First-principles data

compound & space group & theory & result \\
\hline
trigonal NiSbTe & No. 156 & rVV10 & lowest q = 0 optical phonon frequency ν_opt (minus sign if imaginary) 89.05 cm-1 \\
trigonal NaSrIrH6 & No. 156 & DFT (PBEsol) & volume per atom 11.1 Å3/atom \\
tetragonal BaCuAlSi2 & No. 119 & DFT (PBEsol) & C33 129.7 GPa; C44 26.81 GPa; ν_H 0.301; longitudinal wave speed c_L in a polycrystal 5.091 km/s; transverse sound velocity v_t of the polycrystalline aggregate 2.717 km/s; Debye temperature from elastic constants 337.4 K \\
rhombohedral NaLi2BiI6 & No. 146 & HSE06 hybrid DFT & calculated VBM–CBM gap 3.48 eV \\